DFT results

Q: What does DFT-PBEsol give for the Si solute atom at the (111) surface of iridium (space group Fm-3m, no. 225) (unreconstructed, with the B step (close-packed, with a triangular microfacet), on the vicinal (332) surface with terraces 12.5 Å wide, one Si per 8.1 Å of step, with Si attached to the step as an adatom) (remark: converged only to about 0.04 eV)?
A: The WF shift vs. the pristine surface is -0.02 eV.

Q: What does DFT-PBEsol give for the Zn solute atom at the (100) surface of copper (space group Fm-3m, no. 225) (unreconstructed, with the step along [011], on the vicinal (9 -1 1) surface with terraces 11.4 Å wide, one Zn per 7.6 Å of step, with Zn as an adatom on the terrace) (remark: converged only to about 0.04 eV)?
A: The WF shift vs. the pristine surface is -0.21 eV.

Q: What does DFT-PBEsol give for the Si solute atom at the (110) surface of tungsten (space group Im-3m, no. 229) (unreconstructed, with the step along [1-11], on the vicinal (5 4 -1) surface with terraces 11.6 Å wide, one Si per 8.2 Å of step, with Si in place of a top-layer W atom in the terrace's middle) (remark: converged only to about 0.04 eV)?
A: The WF shift vs. the pristine surface is -0.01 eV.